Simulation summary

[ωB97M-V/SMD//B3LYP-D4 with 12 explicit outer waters] aqueous [Zn(C7H4O3)(H2O)4], octahedral, singlet, ligand bound by 1 carboxyl O and 1 phenolic O; ligand, in any protonation state: salicylate (remark: a structure keeps a stray imaginary mode): total intrinsic atomic orbital charge on the outer waters = 0.02 e
[ωB97M-V/SMD//B3LYP-D4 with 12 explicit outer waters] [Zr(C₄H₄O₅)(H₂O)₅]2+ in water, capped trigonal prismatic, singlet, ligand bound by 1 alcohol O and 1 carboxyl O, protonated at carboxyl O; ligand, in any protonation state: L-malate: total intrinsic atomic orbital charge on the outer waters = 0.75 e
[ωB97M-V/SMD//B3LYP-D4 with 12 explicit outer waters] aqueous-phase [CrO₂(C₂O₄)(H₂O)₂], octahedral, singlet, ligand bound by 2 carboxyl O; ligand, in any protonation state: oxalate (remark: a species may have a lower form): total intrinsic atomic orbital charge on the outer waters = 0.25 e